Simulation summary

Task: estimate the r2SCAN+rVV10//rev-vdW-DF2 result for Ru(CH$_3$CH(CH$_2$)CH$_3$)Cl$_3$ on the Al termination of RuAl(100) (remark: the same calculation in rev-vdW-DF2 missed its lab check).
Answer: formation energy (against Ru(s), CH4(g), HCl(g) and H2(g)) -1.69 eV

Q: What does HSE06 hybrid DFT give for interstitial F next to interstitial F in 4H-SiC (P63mc) (4H polytype, charge -1, spin 1/2, about Cs symmetry, nucleus: C with 4 Si at 1.85 to 1.89 Å, 2.65 Å from the atom with the most spin, mean of 2 alike) (remark: this charge is never the stable one)?
A: The principal ¹³C hyperfine value (smallest in size) is 23.9 MHz, the principal ¹³C hyperfine value (middle in size) is 24.2 MHz, the principal ¹³C hyperfine value (largest in size) is 35.0 MHz and the core-polarization part of the isotropic ¹³C hyperfine coupling is -2.91 MHz.

Task: estimate the PBEsol ΔSCF on r2SCAN+rVV10 geometries result for an O atom (bonded to Mo) of intact adsorbed MoO2Cl2 on hydroxylated (-111) face of monoclinic-phase HfO$_2$ bearing 2.3 terminal and 2.3 bridging OH groups per square nanometer (0.76 nm⁻² coverage) (remark: not checked against measurements).
Answer: core-level O 1s binding-energy shift (relative to O bonded to Mo in gaseous MoO2Cl2) -2.47 eV

Task: estimate the ωB97M-V//ωB97X-D3(BJ) result for the dissociative attachment process e + CFBr → Br + CF⁻ in the gas phase (remark: not checked against measurements).
Answer: thermochemical threshold energy at 0 K 2.20 eV